At the level of a collision-limit estimate on ωB97M(2)//PBE0-D3(BJ) with Lindemann falloff, the gas-phase reaction CH3C(CH3)NCHCH2 → CH3C(CH2)NCHCH2 + H (remark: not checked against measurements) shows a log10 of an upper bound on the rate constant in s⁻¹ (300 °C, in 100 Pa of N2) of -16.7.
According to a collision-limit estimate on CCSD(T)//PBE0-D3(BJ) with Lindemann falloff, the gas-phase reaction CuF → Cu + F (remark: not checked against measurements; a large T1 diagnostic; the program warned about an electronic state) has a log10 of an upper bound on the rate constant in s⁻¹ (300 °C, in 100 Pa of N2) of -30.0.
At the level of a collision-limit estimate on ωB97M(2)//PBE0-D3(BJ) with Lindemann falloff, the gas-phase reaction IrCl3 → IrCl2 + Cl (remark: not checked against measurements; spin-orbit coupling is treated only roughly) shows a log10 of an upper bound on the rate constant in s⁻¹ (300 °C, in 100 Pa of N2) of -9.6.